| Crystal | Symmetry | Case | Functional | Surface formation energy with respect to the bulk and H₂ molecules [J/m²] |
|---|---|---|---|---|
| ordered Si₀.₅Sn₀.₅(10-10) surface | P-3m1 | 11.0 Å film, hydrogen-capped | DFT-r2SCAN | 0.279 |